Compound & Symmetry & System & Functional & Formation energy [eV/atom] \\
\hline
hexagonal Li$_{3}$BF$_{2}$ & P$\bar{6}$m2 & - & r²SCAN+rVV10 & -2.06 \\
Ta6AlGe & C2 & - & GGA-PBE & -0.17 \\
hexagonal sodium thorium chloride (Na$_{3}$ThCl$_{7}$) & P6$_{3}$mc & - & r²SCAN+rVV10 & -2.31 \\
ScBi & P63/mmc & no spin & r²SCAN & -0.85 \\